{"compound": "Ga2InSe2S", "space_group": "Cm, no. 8", "method": "r2SCAN+rVV10", "remark": "doubtful: it includes the strain energy of another functional's geometry", "E_f [eV atom⁻¹]": -0.69}
{"compound": "Sn2S3Te", "space_group": "R-3m, no. 166", "method": "PBEsol", "E_f [eV atom⁻¹]": -0.33}
{"compound": "AgLiF2", "space_group": "Pmn21, no. 31", "method": "PBEsol", "remark": "doubtful: it includes the strain energy of another functional's geometry", "E_f [eV atom⁻¹]": -1.97}
{"compound": "GaAlIn3Sc3N8", "space_group": "Cm, no. 8", "method": "PET-OMAD-S (machine-learned potential)", "E_f [eV atom⁻¹]": -0.85}
{"compound": "Hf2SiGeO8", "space_group": "P-1", "method": "PBE", "remark": "doubtful: it includes the strain energy of another functional's geometry", "E_f [eV atom⁻¹]": -2.72}
{"compound": "InAlPAs", "space_group": "I212121, no. 24", "method": "LAK", "remark": "doubtful: it includes the strain energy of another functional's geometry", "E_f [eV atom⁻¹]": -0.56}
{"compound": "AlGa3In2As3P3", "space_group": "P1, no. 1", "method": "PBE", "E_f [eV atom⁻¹]": -0.35}
{"compound": "Al4GaP5", "space_group": "I-4m2, no. 119", "method": "BLYP+D3", "remark": "doubtful: it includes the strain energy of another functional's geometry", "E_f [eV atom⁻¹]": -0.83}
{"compound": "Sn3Si5C4", "space_group": "Pm, no. 6", "method": "PBEsol", "E_f [eV atom⁻¹]": 0.59}
{"compound": "TiCdCl6", "space_group": "C2, no. 5", "system": "two-dimensional (2D) nanosheet, 1 layer", "method": "LDA", "remark": "doubtful: it includes the strain energy of another functional's geometry", "E_f [eV atom⁻¹]": -1.52}
{"compound": "BiBe2I", "space_group": "P3m1, no. 156", "method": "PET-OMat-S (machine-learned potential)", "remark": "doubtful: it relaxed to a cell whose proportions differ from the given one's by over 8%", "E_f [eV atom⁻¹]": 0.26}
{"compound": "Li2F", "space_group": "P-3m1, no. 164", "method": "SevenNet-0 (machine-learned potential)", "E_f [eV atom⁻¹]": -1.82}